At the PBE+D3 level, ordered ZnTe$_{0.5}$S$_{0.25}$Se$_{0.25}$ [Amm2] (remark: doubtful: it includes the strain energy of another functional's geometry) shows a mixing enthalpy with respect to Amm2 Zn$_4$S$_3$Se and Amm2 Zn$_4$Te$_3$Se of 30.28 meV per atom.